compound & symmetry & system & theory & remark & result \\
\hline
α-quartz silicon dioxide & - & lithium-carbon pair (Li$_{\mathrm{i}}$–C$_{\mathrm{O}}$), charge -1, C1 symmetry, local vibrational mode: the only one, in a phonon gap & DFT-r2SCAN & its lab check passed, but had no case like this & harmonic wavenumber ν̃ 1025 cm^-1 \\
monoclinic hafnia & P2$_{1}$/c & hydrogen-tungsten pair (H$_{\mathrm{i}}$–W$_{\mathrm{Hf}}$), charge -1, C1 symmetry, local vibrational mode: the highest of 2, mainly a stretch of W-H & PBEsol at r2SCAN's lattice & - & harmonic wavenumber ν̃ 2078 cm^-1 \\
diamond cubic Si & Fd-3m & Se on Si's site next to interstitial N, charge +1, Cs symmetry, local vibrational mode: the 2nd highest of 3 & PBEsol at r2SCAN's lattice & - & vibrational wavenumber in the harmonic approximation using a cell with 64 sites and a single k point 675 cm^-1 \\
gaseous NiHI⁻ & - & doublet, anion of: hydridoiodonickel & ωB97X-D3(BJ) & - & harmonic vibrational frequency of mode 1 of 4 (ascending order) 217 cm^-1; harmonic vibrational frequency of mode 2 of 4 (ascending order) 435 cm^-1; harmonic vibrational frequency of mode 3 of 4 (ascending order) 438 cm^-1; harmonic vibrational frequency of mode 4 of 4 (ascending order) 1706 cm^-1 \\